Simulation summary

Compound & Symmetry & Method & Magnetic moment [μB/atom] \\
\hline
Ba$_5$In$_3$HfTa$_3$O$_{18}$ & No. 1 & r2SCAN & 0.00 \\
Ba$_7$Hf$_8$S$_{23}$ & No. 7 & r2SCAN+rVV10 & 0.00 \\
La$_4$Ta$_2$O$_{11}$ & No. 86 & r2SCAN & 0.00 \\
Ba3SrTe2Se2 & R-3m & r2SCAN+rVV10 & 0.00 \\